DFT results

Compound & Case & Theory & Remark & Result \\
\hline
a-SiO2 surface, OH coverage 4.1 nm⁻² & reaction O-H* + O-Mo(NtBu)2(NMe2)* → (O)2Mo(NtBu)2* + HNMe2 (later ligand exchange; following O-H* + Mo(NtBu)2(NMe2)2 → O-Mo(NtBu)2(NMe2)* + HNMe2; the grafted Mo is bonded to one O of the surface), cell cross-section 1.45 nm² parallel to the surface & HSE06-D3(BJ)//r2SCAN+rVV10 & not checked against measurements; may be largely strain; one patch of a glass that a learned potential made & reaction energy including product desorption 0.71 eV; reaction energy to the adsorbed products, before desorption 0.07 eV; E_des (product) 0.64 eV \\
cyclo[C(CH2CH3)(SiI3)CHCHCHCH]* → cyclo[C(CH2CH3)(SiI2)CHCHCHCH]* + I* on Si-terminated IrSi(011) (b < a < c) & - & rev-vdW-DF2 & not checked against measurements & reaction energy E_rxn, non-interacting separate adsorbates -2.30 eV \\
decomposition of surface-bound CH2CHCCH to surface-bound CHCHCCH and hydrogen adatom on Ru(10-15) & - & rev-vdW-DF2 & not checked against measurements & reaction energy E_rxn, non-interacting separate adsorbates -0.20 eV \\
decomposition of surface-bound CH3CH2OH to surface-bound CH3CHOH and hydrogen adatom on Mo(110) & - & rev-vdW-DF2 & not checked against measurements & reaction energy E_rxn, non-interacting separate adsorbates -0.47 eV \\
reaction NH* → H* + N* on Si-terminated C54-TiSi2(111) & - & optB88-vdW//rev-vdW-DF2 & not checked against measurements & reaction energy E_rxn, non-interacting separate adsorbates -0.20 eV \\
decomposition of surface-bound CH2CHCH to surface-bound CHCHCH and hydrogen adatom on Co(0001) & - & RPBE//rev-vdW-DF2 & not checked against measurements & reaction energy E_rxn, non-interacting separate adsorbates 0.01 eV \\
cyclo[CH2CHCHCHCHCH]* → C6H6* + H* on Rh(211) & - & optB88-vdW//rev-vdW-DF2 & not checked against measurements & reaction energy E_rxn, non-interacting separate adsorbates -0.55 eV \\
the reaction Sc(acac)3* → Sc(CH3C(O)CHC(CH2)O)(acac)2* + H* on Al/Sc-terminated Al3Sc(111) & acac: acetylacetonate & rev-vdW-DF2 & this method puts whole depositions too far uphill & reaction energy E_rxn, non-interacting separate adsorbates -0.19 eV \\